Computed values

Ca2Pd3Au (R-3m), neutral vacant Ca site, 24-atom cell / LDA / DOS near E_F (about ±0.4 eV) 0.435 states/eV per atom
RbTaSBr4 (C2), neutral Br on the S site, 28-atom cell / r2SCAN+D3(BJ) / avg. 1NN radial relaxation around the defect (+ outward, − inward) 0.535 Å / largest atomic shift in the host crystal 0.535 Å
Ni5Ge (Cmme), (110) face, 4.0 Å film / r²SCAN / work function φ 4.88 eV
ZrPdSb (Pnma), neutral Pd on the Zr site, 24-atom cell / HSE06 / DOS near E_F (about ±0.4 eV) 0.343 states/eV per atom